Computed values

BLYP gives ordered K0.5Na0.5BaBr3 [No. 146] (remark: doubtful) a direction-averaged hole mass mh (harmonic mean) of 1.797 m0.
r2SCAN predicts that CaPb2Te3 [No. 71] has a direction-averaged hole mass mh (harmonic mean) of 0.183 m0, a Voigt–Reuss–Hill shear modulus of 24.72 GPa, a VRH-averaged elastic modulus E of 61.90 GPa, a ν (Hill average) of 0.252 and a polycrystalline P-wave velocity of 3.322 km s⁻¹.
PBEsol predicts that AgC2KN2 [No. 166] (ε_[1-100] = -1%, uniaxial) has a direction-averaged hole mass mh (harmonic mean) of 2.658 m0, an E_strained − E_unstrained of 0.087 meV atom⁻¹ and a uniaxial stress (+ tensile, − compressive) of -0.067 GPa.
r2SCAN+rVV10 predicts that Br4OW [No. 79] (remark: doubtful) has a direction-averaged hole mass mh (harmonic mean) of 0.818 m0.